rock-salt HfN (Fm-3m), (001) surface, 11.3 Å film by DFT (PBEsol) => electronic density of states near the Fermi level (within about 0.2 eV) 0.316 states/eV per atom
ordered Sb₂S₁.₅Te₁.₅ (010) surface (C2/m), film thickness 4.1 Å by DFT (PBEsol) => E_vac − E_VBM 4.6 eV
TiGe₂O₆ (C2) by DFT-LDA (remark: doubtful: it includes the strain energy of another functional's geometry) => alloy formation enthalpy from the P3221 parent compounds GeO₂ and TiO₂ 0.245 meV per atom
Cd5STe4 (R3m) by DFT (PBE) (remark: doubtful: it includes the strain energy of another functional's geometry) => ΔEf -0.5 eV per atom
SnGe (Iba2) by DFT-LDA => electronic density of states near the Fermi level (within about 0.4 eV) 0.273 states/eV per atom
Sc4Ir7Si6 (Im-3m), neutral Si vacancy, 34-atom cell by DFT (PBEsol) => electronic density of states near the Fermi level (within about 0.4 eV) 0.516 states/eV per atom
copper zinc oxide CuZnO₂ (P3m1), neutral point defect V_Zn, 36-atom supercell, elemental reference states by DFT-LDA (remark: doubtful: it includes the strain energy of another functional's geometry) => defect formation energy 5.1 eV
magnesium zinc telluride MgZn₂Te₃ (Imm2), neutral point defect V_Te (next to 2 Mg and 2 Zn), 30-atom supercell, elemental reference states by DFT-LDA (remark: doubtful: it includes the strain energy of another functional's geometry) => defect formation energy 3.5 eV
AsP₂N₅ (Cm) by SevenNet-0 (machine-learned potential) => ΔEf 0.0 eV per atom
strontium palladium arsenide SrPd₂As₂ (I4/mmm) by TPSS => electronic density of states near the Fermi level (within about 0.4 eV) 0.448 states/eV per atom
TaNO (C2/m), (001) surface, 12.8 Å film by rev-vdW-DF2 => E_vac − E_VBM 6.3 eV
titanium niobium aluminum carbide Ti₃NbAl₂C₂ (P3m1), neutral point defect Nbᵢ, 32-atom supercell, elemental reference states by DFT (PBEsol) (remark: doubtful: it includes the strain energy of another functional's geometry) => defect formation energy 3.6 eV
Mg-Zn-Cd-In compound MgZn₃Cd₆In₆ (P1) by PET-OMat-S (machine-learned potential) => shear modulus (VRH average) 8.06 GPa, E_Hill 22.64 GPa, maximum phonon frequency at Γ (simulation cell) 221.4 cm^-1, Poisson's ratio νH in the Hill approximation 0.404, longitudinal wave speed cL in a polycrystal 2.670 km/s, polycrystalline transverse sound velocity 1.073 km/s
gallium telluride, 2D sheet by RPBE => E_vac − E_VBM 5.1 eV
palladium nickel germanide PdNiGe₂ (Pmn2₁), (100) surface plane, film thickness 5.3 Å by DFT (PBEsol) => nearest-neighbor distance averaged over all atoms 2.355 Å, film thickness measured between the outermost atomic centers 3.546 Å, smallest interatomic separation 2.297 Å
FeB-type titanium monosilicide by DFT (PBE) => electronic density of states near the Fermi level (within about 0.2 eV) 0.315 states/eV per atom
Sr-Ca-Hg-Sn compound SrCaHgSn (I4̄m2) by PET-MAD-S 1.6 (machine-learned potential) => cell volume per atom 30 A^3/atom
Ag₂GeS₃ (Cmc2₁) by DFT (PBE) (remark: doubtful: it includes the strain energy of another functional's geometry) => ΔEf -0.2 eV per atom; vs experiment: formation enthalpy = -198 kJ/mol, or -0.342 eV/atom (298 K, EMF)
lead titanium ruthenium oxide Pb₂TiRuO₆ (I4/m) by r2SCAN meta-GGA => electronic density of states near the Fermi level (within about 0.4 eV) 0.227 states/eV per atom, spin polarisation in the vicinity of the Fermi level -96.92 %, largest on-site spin moment 1.109 Bohr magnetons
In₄NP₂As (112̄0) surface (R3m), film thickness 8.1 Å by DFT (PBEsol) => calculated electronic band gap 0.8 eV
scandium titanium nitride ScTi₃N₄ (Cmmm) by DFT-LDA => electronic density of states near the Fermi level (within about 0.4 eV) 0.370 states/eV per atom
Fe-Co-Ni compound FeCo₂Ni₂ (C2/m) by RPBE => magnetic moment 1.4 μB/atom
MoPt2-type VNi₂ (001) surface, film thickness 15.0 Å by r2SCAN meta-GGA (remark: doubtful: it includes the strain energy of another functional's geometry) => surface energy 3.0 J/m²
ordered KCl₀.₅Br₀.₅ (R3̄m) by DFT-LDA => cell volume per atom 30 A^3/atom